| Formula | Space group | System | Method | max. long-lived d moment (PM state) [μ_B] | Largest instantaneous d-shell moment m_inst [μ_B] |
|---|---|---|---|---|---|
| CrFe₂AlB₄ (chromium iron aluminum boride) | Pmmm | substitutional zinc on the aluminum site, 1-in-4 replacement | PBEsol+DMFT | 0.779 | 1.874 |